## Gd3CuO6 (P-1), element: Cu
PBEsol+U+V results
mean U by linear response: 12.15 eV
mean V to the ligands by linear response: 1.21 eV
d share of the valence-band top by PBEsol+U+V: 0.00 %

## Cu<sub>3</sub>ZnV<sub>4</sub>O<sub>14</sub> (P1), element: Cu
PBEsol+U+V results
mean U by linear response: 9.73 eV
mean V to the ligands by linear response: 1.31 eV
d share of the valence-band top by PBEsol+U+V: 4 %

## Magnéli phase V<sub>5</sub>O<sub>9</sub>, element: V
PBEsol+U+V results
mean U by linear response: 6.58 eV
mean V to the ligands by linear response: 1.30 eV
d share of the valence-band top by PBEsol+U+V: 55 %